crystal	space group	system	method	remark	¹⁷O HFC principal value Aii (lowest in magnitude) [MHz]	intermediate-magnitude principal value of the ¹⁷O hyperfine tensor [MHz]	oxygen-17 hyperfine interaction tensor eigenvalue farthest from zero [MHz]	core-polarization contribution to the ¹⁷O isotropic hyperfine coupling constant [MHz]
alpha-alumina	R-3c, #167	fluorine atom occupying an oxygen lattice site neighboring a fluorine atom occupying an oxygen lattice site, charge +1, spin 1/2, about C2 symmetry, nucleus: O with 4 Al at 1.80 to 1.99 Å, 1.8 Å from the atom with the most spin, mean of 2 alike, the higher in isotropic coupling's size of 2 such	HSE06 hybrid DFT	this charge is never the stable one	-11.5	-11.5	-14.8	0.42
polar orthorhombic hafnium oxide	Pca21, #29	carbon atom occupying an oxygen lattice site neighboring a silicon atom occupying a hafnium lattice site, charge -1, spin 1/2, on the O site with 4 Hf at a mean 2.18 Å, about C1 symmetry, nucleus: O with 3 Hf at 2.03 to 2.10 Å, 2.48 Å from the atom with the most spin	HSE06 hybrid DFT	this charge is never the stable one; the electron may be partly the host's own	-32.2	-32.5	-62.8	7.81
rock-salt magnesium oxide	-	lithium atom occupying a magnesium lattice site, charge +1, spin 1, about Cs symmetry, nucleus: O with 6 Mg at 2.06 to 2.13 Å, 2.95 Å from the atom with the most spin, mean of 2 alike	HSE06 hybrid DFT	HSE06, which gave the structure, may spread the hole too far	2.14	2.22	-6.82	2.45
ordered Hf0.5Zr0.5O2	Pc, #7	scandium atom occupying a hafnium lattice site neighboring a tantalum atom occupying a hafnium lattice site, polar orthorhombic phase, Hf and Zr in alternate (001) planes, charge -1, spin 1/2, about C1 symmetry, nucleus: O with 1 Ta at 2.05 Å, 2 Zr at 2.10 to 2.20 Å and 1 Sc at 2.39 Å, 2.05 Å from the atom with the most spin	HSE06 hybrid DFT	-	-2.47	4.53	6.17	0.14
monoclinic gallium oxide	-	carbon atom occupying an oxygen lattice site neighboring a lithium interstitial, charge 0, spin 1/2, on the O site with 4 Ga at a mean 2.01 Å, about C1 symmetry, nucleus: O with 4 Ga at 1.87 to 2.12 Å, 3.09 Å from the atom with the most spin	HSE06 hybrid DFT	this charge is never the stable one	-11.8	-11.9	-31.2	5.14
monoclinic zirconia	P21/c, #14	tantalum atom occupying a zirconium lattice site neighboring an yttrium atom occupying a zirconium lattice site, charge +1, spin 1/2, about C1 symmetry, nucleus: O with 3 Zr at 2.03 to 2.18 Å, 2.77 Å from the atom with the most spin	HSE06 hybrid DFT	-	0.14	-0.24	-28.7	8.06
zirconium silicate (ZrSiO4)	I41/amd, #141	nitrogen atom occupying an oxygen lattice site neighboring an yttrium atom occupying a zirconium lattice site, charge 0, spin 1, about Cs symmetry, nucleus: O with 1 Si at 1.62 Å, 1 Zr at 2.20 Å and 1 Y at 2.27 Å, 2.7 Å from the atom with the most spin	HSE06 hybrid DFT	-	-2.74	-3.31	-7.68	1.20
rutile germanium dioxide	-	silver atom occupying a germanium lattice site, charge -1, spin 1, about D2h symmetry, nucleus: O with 3 Ge at 1.86 to 1.90 Å, 4.38 Å from the atom with the most spin, mean of 2 alike	HSE06 hybrid DFT	-	-5.44	-5.45	-9.60	0.92